Within r²SCAN, In5GaS8 [I-4] (at 2 GPa) is found to have a cell volume per atom of 22.4 Å³/atom. CdGa2SiO6 [R3] was studied in GGA-PBEsol, where its cell volume per atom equals 10.0 Å³/atom. AlGaPd2Zn4 [P-6m2] was studied in GGA-PBEsol, where its cell volume per atom equals 15.2 Å³/atom. PbSi4O9 [C2] was studied in r2SCAN+rVV10, where its cell volume per atom equals 11.0 Å³/atom. CaZrPbO5 [P-1] was studied in GGA-PBEsol, where its cell volume per atom equals 14.0 Å³/atom. Al2AsBi [I-42d] was studied in DFT-LDA, where its cell volume per atom equals 26.2 Å³/atom. SrLaAu2P2 [P-3m1] (-2.4% uniaxial strain along [11-20]) was studied in PET-OMAD-S (machine-learned potential), where its cell volume per atom equals 22.0 Å³/atom. YLiS2 [I4_1/amd] (-1.6% biaxial strain in the (001) plane) was studied in mBEEF, where its cell volume per atom equals 20.4 Å³/atom.